r2SCAN+SOC gives ScHfTi2Sb2 in I4mm, no. 107 an average DOS within approximately ±0.4 eV of the Fermi level of 0.775 states/eV per atom.
HSE06 hybrid DFT predicts that Nb4CuIn in I422, no. 97 has an average DOS within approximately ±0.4 eV of the Fermi level of 0.673 states/eV per atom.
LAK gives W2InGaO8 in Imm2, no. 44 (at 1.5 GPa) an average DOS within approximately ±0.4 eV of the Fermi level of 0.441 states/eV per atom.
HSE06 hybrid DFT gives Ta3NbMo2C6 in P3m1, no. 156 an average DOS within approximately ±0.4 eV of the Fermi level of 0.322 states/eV per atom.
optB86b-vdW predicts that Hf2ZrTa3Mn6 in Cmmm, no. 65 has an average DOS within approximately ±0.4 eV of the Fermi level of 0.894 states/eV per atom, a spin polarization near the Fermi level of -16.81 % and a highest spin moment of any atom of 0.264 μ_B.
r2SCAN+rVV10 predicts that NiPd3Si8 in Pm-3m (remark: doubtful) has an average DOS within approximately ±0.4 eV of the Fermi level of 0.292 states/eV per atom.
HSE06 hybrid DFT predicts that MoNi2Si3 in R3m, no. 160 has an average DOS within approximately ±0.4 eV of the Fermi level of 0.307 states/eV per atom.
r2SCAN meta-GGA gives V5MoNi2 in P-4m2, no. 115 an average DOS within approximately ±0.4 eV of the Fermi level of 1.262 states/eV per atom, an arithmetic mean of the Voigt and Reuss shear moduli of 102.8 GPa, a VRH Young's modulus of 267.1 GPa, a max. Γ phonon freq. (computed cell) of 318.1 cm^-1, an alloy formation enthalpy from the Pm-3n parent compounds V3Ni and Mo3Ni of -0.007 meV per atom and a ν_VRH of 0.300.
DFT (PBEsol) predicts that SrCu3Ag2 in Imm2, no. 44 has an average DOS within approximately ±0.4 eV of the Fermi level of 0.412 states/eV per atom, a max. Γ phonon freq. (computed cell) of 246.5 cm^-1 and an alloy formation enthalpy from the F-43m parent compounds SrAg5 and SrCu5 of 61.07 meV per atom.
DFT-LDA gives V3CrMo in Cmcm, no. 63 an average DOS within approximately ±0.4 eV of the Fermi level of 1.144 states/eV per atom.
PBEsol+SOC gives TiCrSe2 in P-31m, no. 162 (remark: doubtful) an average DOS within approximately ±0.4 eV of the Fermi level of 0.727 states/eV per atom, a highest spin moment of any atom of 3.045 μ_B and a maximum magnitude of the site-projected orbital moment of 0.019 μ_B.
OFR2 predicts that cupric sulfide in P6_3mc, no. 186 (+2.4% biaxial strain in the (0001) plane) has an average DOS within approximately ±0.4 eV of the Fermi level of 0.830 states/eV per atom.
DFT (PBEsol) gives Mo8CuAg in P-1 an average DOS within approximately ±0.4 eV of the Fermi level of 0.891 states/eV per atom, an arithmetic mean of the Voigt and Reuss shear moduli of 72.71 GPa, a VRH Young's modulus of 198.2 GPa, a max. Γ phonon freq. (computed cell) of 242.8 cm^-1, an alloy formation enthalpy from the I4/m parent compounds Mo4Ag and Mo4Cu of 10.61 meV per atom and a ν_VRH of 0.363.
HSE06 hybrid DFT predicts that Fe2NiSi in Imm2 has an average DOS within approximately ±0.4 eV of the Fermi level of 0.152 states/eV per atom, a spin polarization near the Fermi level of 60.13 % and a highest spin moment of any atom of 3.245 μ_B.
HSE06 hybrid DFT predicts that SrPt4Ag in F-43m, no. 216 has an average DOS within approximately ±0.4 eV of the Fermi level of 0.436 states/eV per atom and a max. Γ phonon freq. (computed cell) of 222.9 cm^-1.
DFT (PBEsol) predicts that CaYRh4 in F-43m, no. 216 has an average DOS within approximately ±0.4 eV of the Fermi level of 0.857 states/eV per atom, an arithmetic mean of the Voigt and Reuss shear moduli of 65.66 GPa, a VRH Young's modulus of 173.0 GPa, an elastic tensor component C11 of 225.5 GPa, an elastic tensor component C12 of 124.7 GPa and an elastic tensor component C44 of 78.32 GPa.